Simulation summary

We ran WC on rock-salt strontium monoselenide (No. 225) ((001)-plane biaxial strain: +3%) and found that its energy relative to the unstrained cell is 17.56 meV/atom and its mean in-plane stress, positive in tension is 2.891 GPa. We ran DFT (r2SCAN) on TaW2 (No. 139) and found that its volume is 16 Å³ per atom.